1. thallium yttrium telluride (TlYTe2) in #166: r2SCAN+rVV10 volumetric mass density 6.68 g/cm³, energy above the convex hull of competing phases -53 meV/atom, crystal binding energy relative to isolated atoms 4.17 eV per atom; vs expt.: density 6.49 g/cm³ (α-NaFeO2 type, X-ray density)
2. Y3BiS6 in P21/m: r2SCAN+rVV10, without spin-orbit coupling, averaged at 300 K, over all directions ⟨m_h*⟩ 1.49 m0
3. manganese palladium indium antimonide (Mn2Pd4InSb) in #166, (0001) slab: r²SCAN surface energy 1.10 J/m2
4. AgBiOTe in #129: r²SCAN volumetric mass density 9.00 g/cm³, crystal binding energy relative to isolated atoms 3.19 eV per atom
5. SrLaMnTaO6 in #7: HSE06 calculated E_g 3.99 eV
6. molybdenum nitride (Mo4N3) in #44, O in an interstitial position: r²SCAN (remark: with one N atom pushed out of its site) relaxation volume of one O interstitial 7.1 Å^3
7. barium copper sulfide fluoride (BaCuSF) in #129: r2SCAN+rVV10 V/N 18.7 Å3/atom
8. h-BN in P63/mmc: r2SCAN+D4 formation energy -1.40 eV per atom; vs expt.: formation enthalpy -254.4 kJ/mol (hexagonal, 298 K)
9. CdSiAsP in #9: G0W0 from r2SCAN calculated E_g^QP (G₀W₀) 1.92 eV
10. AgCu7Sb8F48 in #225: r²SCAN V/N 16.9 Å3/atom
11. intermetallic TaFePt2 in #139, (112) slab: RPBE E_ad of O using RPBE -0.932 eV
12. cesium bismuth oxide (CsBiO2) in #15: HSE06 calculated direct gap E_g^dir 3.43 eV, calculated band gap including spin-orbit coupling 3.35 eV, volumetric mass density 6.13 g/cm³, energy above the convex hull of competing phases -21 meV/atom